First-principles data

At the r2SCAN+U level, Ni5Se4O12Br2 [No. 2] shows a highest magnetic moment on any atom of 1.69 Bohr magnetons, a spontaneous magnetization of 0.00 T and an energy of the lowest non-ferromagnetic order relative to the ferromagnetic state of -9 meV per magnetic atom. At the r2SCAN+rVV10 level, TcAl3 [Immm] (remark: the magnetic order is undecided) shows a highest magnetic moment on any atom of 0.57 Bohr magnetons, a spontaneous magnetization of 0.00 T, an absolute DOS spin polarization at EF of 0.00 % and an energy of the lowest non-ferromagnetic order relative to the ferromagnetic state of -3 meV per magnetic atom.